Calculated properties

Compound & Symmetry & System & Theory & Remark & Result \\
\hline
niobium tungsten molybdenum boride NbW2MoB4 & Amm2 & neutral Va_B (site 1 of 3), 24-atom cell, μ_i = μ_i(pure element) & MS-PBEl & doubtful: it includes the strain energy of another functional's geometry & formation energy E_f 1.45 eV \\
Pt-Zn compound PtZn7 & Fm-3m & Pd_Pt, 25% Pd-doped & r2SCAN & - & density of electronic states g(E) within roughly 0.4 eV on either side of the Fermi level 0.228 states/eV per atom \\
lithium zinc gallium selenide LiZn2GaSe4 & I-42m & Ti_Ga, 1/4 substitution & r2SCAN+D3(BJ) & - & net magnetic moment of the simulation cell (spin only) 1 μB; largest atomic spin magnetic moment 0.858 μB \\
ruthenium oxide RuO2 & Pa-3 & Sc_Ru, 1/8 substitution & OFR2 & - & density of electronic states g(E) within roughly 0.4 eV on either side of the Fermi level 0.576 states/eV per atom \\